Simulation summary

Task: estimate the PBEsol result for Ti2ZnSi (Pmmm).
Answer: formation energy -0.46 eV/atom

Task: estimate the LDA result for a sheet of CoI2 (P-3m1) (2 layers).
Answer: calculated band gap 0.00 eV

Q: What does AM05 give for a (111)-oriented film of FeNi3 (about 8 Å thick, with Co for the outermost Ni) (remark: doubtful)?
A: The spin polarisation near the Fermi level is -69.48 %.

Q: What does PBE give for the MnP-type platinum monosilicide(1 0 0) surface (5.7 Å film)?
A: The work function is 5.07 eV.
When PtSi (Pnma) is measured, the work function is 4.97 eV.

Q: What does rev-vdW-DF2 give for a substitutional sulfur impurity at the selenium site (next to 3 Mo) in MoSe2Te2W (P3m1) (1 in 8)?
A: The lattice constant a is 3.409 Å, the lattice constant c is 13.49 Å, the mean distance from the doped site to its 3 nearest neighbours is 2.429 Å and the change in volume per atom is -0.761 %.

Task: estimate the PBE result for the (010) surface of HgPb2Sn (Cm) (3.4 Å film) (remark: doubtful: it includes the strain energy of another functional's geometry).
Answer: surface energy 0.32 J/m2

Q: What does PBE give for a neutral As vacancy in In2PAs (R3m) (under +3% of biaxial strain in the (0001) plane ({111} on the underlying cubic axes), 28-atom cell)?
A: The mean outward shift of the defect site's first shell of neighbours is -0.143 Å and the largest shift of a host atom is 0.343 Å.

Q: What does vdW-DF-cx give for AsBaFe2P (I4mm)?
A: The density of states within about 0.4 eV of the Fermi level is 0.716 states/eV per atom.